With rev-vdW-DF2, we obtain for the reaction Al(CH2CHCH2)(CH3)2* → Al(CH3)2* + CH2CHCH2* on Al-terminated Ni2Al3(10-11) (remark: this method puts whole depositions too far uphill) an energy of reaction with all species adsorbed separately of -0.34 eV. With rev-vdW-DF2//r2SCAN+rVV10, we obtain for the etch step (*N)2SiF2 + H2O(g) → (*N)SiF2(OH) + *NH (H2O breaking the Si-N back bond; once the site has reacted with 1 HF; the site also has a dative bond to *NH2) on F/NH-terminated β-Si₃N₄(0001) (6.0 F/nm², 6.0 NH/nm²) (periodic slab with a lateral area of 1.50 nm²) (remark: not checked against measurements; other bonds change too) a product energy minus the sum of the isolated reactant energies of -1.06 eV and a reaction energy ΔE at the best site identified (product minus isolated reactants) of -1.22 eV. Calculations on Ni(CO)₃(a) → Ni(CO)₂(a) + CO(a) at the Al-terminated NiAl(100) surface with rev-vdW-DF2 (remark: this method puts whole depositions too far uphill) yield an energy of reaction with all species adsorbed separately of -1.46 eV. With RPBE//rev-vdW-DF2, we obtain for the reaction dmap* → CH3N(CH3)CH2C(CH3)O* + H* on Al/Cu-terminated θ-CuAl2(101) (dmap: 1-dimethylamino-2-propoxide) (remark: not checked against measurements) an energy of reaction with all species adsorbed separately of 0.86 eV. Calculations on the reaction Si3H8* → SiH3SiH2SiH2* + H* on Ru/Si-terminated CsCl-type RuSi(110) precovered with 14.4 Si per nm² (0.97 nm² cell) with RPBE//rev-vdW-DF2 (remark: not checked against measurements; the surface itself rearranges) yield an energy of reaction with all species adsorbed separately of -0.44 eV. With rev-vdW-DF2//r2SCAN+rVV10, we obtain for the etch step (*GeH)(*Si)2SiH + Cl2(g) → (*Si)2SiHCl + *GeHCl (Cl2 breaking the Si-Ge dimer bond) on Si₀.₅Ge₀.₅(100)-2×1 with one H saturating the dangling bond of each dimer atom (silicon atom with starting bonds of 1.49 Å to hydrogen, 2.35 and 2.36 Å to silicon and 2.46 Å to germanium, losing the 2.46 Å bond, 1.22 nm² simulation cell) (remark: not checked against measurements; one random arrangement of the alloy; the molecule's second half may instead land elsewhere or escape) a product energy minus the sum of the isolated reactant energies of -3.03 eV. Calculations on the elementary step cyclo[C(CHO)CHCHCHCH]* + O* -> cyclo[C(CO)CHCHCHCH]* + OH* on the Rh(100) surface with rev-vdW-DF2 (remark: not checked against measurements) yield an energy of reaction with all species adsorbed separately of 0.04 eV. Calculations on the reaction CH3OH* → CH3* + OH* on Ir(111) precovered with 1.9 hfac per nm² (1.61 nm² cell, hfac: hexafluoroacetylacetonate) with optB88-vdW//rev-vdW-DF2 (remark: not checked against measurements; the layer rearranges into a higher form than its reference, and a lower one may exist) yield an energy of reaction with all species adsorbed separately of 0.29 eV. With PBE0-D3(BJ) on r2SCAN+rVV10 geometries, we obtain for the reaction P-O + HBr → P-Br + H-O of one molecule with one P-O bond in amorphous phosphosilicate with a 1:8 phosphorus-to-silicon atom ratio (represented by Si₃₂P₄O₇₄) (local environment of one typical 1.54 Å bond: 4 O around the attacked P, 1 P and 1 Si around the departing O, with a 157° bond angle at the latter) (remark: the same calculation in r2SCAN+rVV10 missed its lab check on reaction energies; the glass is a bond-switching model) an E(product) − E(empty glass) − E(free molecule) of 1.10 eV. Calculations on the reaction B-C + CH3OH → B-OCH3 + H-C of one molecule with one B-C bond in a-SiBCN containing 8 at.% H (Si₂₈B₂₄N₅₄C₈H₁₀ cell) (at one 1.42 Å bond picked for a low product, with the attacked B bonded to 1 N and 1 C, and the leaving C to 1 B and 2 Si at angles of 117° and 125° to the bond) with r2SCAN on r2SCAN+rVV10 geometries (remark: the same calculation in r2SCAN+rVV10 missed its lab check on reaction energies; the glass is a bond-switching model; this glass's gap and easiest reactions may be those of defects; the molecule splits at another bond first; the attacked bond doesn't fully break) yield an E(product) − E(empty glass) − E(free molecule) of -1.82 eV. Calculations on the reaction Si3H8* → SiH3SiH2* + SiH3* on Si-terminated HfSi(210) (axes b < c < a) with optB88-vdW//rev-vdW-DF2 (remark: not checked against measurements; an adsorbate has partly split) yield an energy of reaction with all species adsorbed separately of -0.57 eV. Calculations on the ligand transfer F* + SiCl(CH3)3 → Cl* + SiF(CH3)3, which hands Cl to a top Hf atom (originally bonded to 5 F and 3 O) on HfO₂(1̄11) (monoclinic, fluorinated surface, 18.3 F/nm²) (lateral cell area of 1.31 nm²) with rev-vdW-DF2//r2SCAN+rVV10 (remark: not checked against measurements; a surface atom is also pulled from its site; the product has a lower form; the starting site has a lower form; the surface is metastable, as it has a lower form) yield a ΔE_rxn (separated reactants → separated products) of 0.34 eV and a desorption energy of the gaseous reaction product of 0.22 eV.